Simulation summary

We ran DD-r2SCANH+SOC on CGa4Br6O (R3m, #160) (at 1 GPa) and found that its calculated lowest direct bandgap is 4.001 eV.
We ran HSE06 on ZnCa2NSb (P2_1/m, #11) (+0.5% biaxial strain in the (100) plane) and found that its calculated lowest direct bandgap is 1.477 eV, its energy relative to the unstrained structure is 0.662 meV/atom and its average in-plane stress (σ_xx + σ_yy)/2 (tensile > 0) is 0.534 GPa.
When PbSrF6 (R-3, #148) is calculated with HSE06, the calculated lowest direct bandgap is 6.187 eV and the directional harmonic mean hole mass ⟨1/m_h*⟩⁻¹ is 1.508 m_0.
We ran HSE06+D3(BJ) on C12H12N2Te2 (P-1, #2) and found that its calculated lowest direct bandgap is 2.176 eV and its directional harmonic mean hole mass ⟨1/m_h*⟩⁻¹ is 1.277 m_0.
When Be4ZnS5 (I-4m2) is calculated with SCAN0, the calculated lowest direct bandgap is 5.047 eV.
We ran AM05 on ScIn2B2N5 (R3m, #160) and found that its calculated lowest direct bandgap is 0.970 eV.
When CsTl2NbS4 (I-42m) is calculated with r2SCANh, the calculated lowest direct bandgap is 3.457 eV.
We ran M08-HX on CsYHgSe3 (Cmcm) (+0.75% uniaxial strain along [010]) and found that its calculated lowest direct bandgap is 4.575 eV. In the lab, unstrained CsYHgSe3 (orthorhombic, Cmcm) shows a band gap of 2.54 eV (single crystal, (001) face, measured on (001) crystal face).
We ran HSE06 on ordered Hg0.4Zn0.6S0.6Te0.4 (R3m, #160) and found that its calculated lowest direct bandgap is 0.650 eV.
When AlB2N3 (Cm, #8) (at 1.5 GPa) is calculated with LDA, the calculated lowest direct bandgap is 2.925 eV.
We ran RS-DDH on C5H4F2OS2 (C2/c, #15) (+1.5% biaxial strain in the (100) plane) and found that its calculated lowest direct bandgap is 6.431 eV.
When Pb2HfZrO6 (P4/mmm) is calculated with r²SCAN, the calculated lowest direct bandgap is 2.901 eV.